TiMoRu3Co3 in P-4m2, No. 115 / HSE / density of states within about 0.2 eV of the Fermi level: 0.568 states/eV per atom
TaTiV2N4 in Pmm2 / r²SCAN / density of states within about 0.2 eV of the Fermi level: 0.543 states/eV per atom
CdAgPt2In2 in P-4m2 / r²SCAN / density of states within about 0.2 eV of the Fermi level: 0.423 states/eV per atom
SrCuAsF in P4/nmm / DFT-LDA / density of states within about 0.2 eV of the Fermi level: 0.379 states/eV per atom
VCrPt4 in Pmmm, No. 47 / r²SCAN (remark: doubtful) / density of states within about 0.2 eV of the Fermi level: 0.755 states/eV per atom / spin polarisation near the Fermi level: 23.90 % / largest spin moment on one atom: 2.842 μB
K2CuCl in Cmcm, No. 63 / r²SCAN / density of states within about 0.2 eV of the Fermi level: 0.203 states/eV per atom
Zr2InC in R3m, No. 160 / mBEEF / density of states within about 0.2 eV of the Fermi level: 0.261 states/eV per atom / mean Fermi velocity: 5.792 10⁵ m/s
L12 niobium trialuminide / vdW-DF3-opt2 / density of states within about 0.2 eV of the Fermi level: 0.560 states/eV per atom / mean Fermi velocity: 5.251 10⁵ m/s
SrBi2Se6 in P-31m / PBEsol+D3 / density of states within about 0.2 eV of the Fermi level: 0.518 states/eV per atom
Sc2SiSe in P4/mmm, No. 123 / MS-B86bl / density of states within about 0.2 eV of the Fermi level: 0.221 states/eV per atom / mean Fermi velocity: 4.892 10⁵ m/s
Mo2IrNi in I4/mmm, No. 139 / r²SCAN / density of states within about 0.2 eV of the Fermi level: 0.840 states/eV per atom / mean Fermi velocity: 3.533 10⁵ m/s / Drude plasma energy (mean over directions): 5.602 eV / Drude plasma energy (in the basal plane): 6.301 eV / Drude plasma energy (along c): 3.841 eV / resistivity times mean free path, ρλ (mean over directions): 9.060 10⁻¹⁶ Ω m²
Ag2CuAl in P2/m, No. 10 / HISS / density of states within about 0.2 eV of the Fermi level: 0.235 states/eV per atom / mean Fermi velocity: 10.78 10⁵ m/s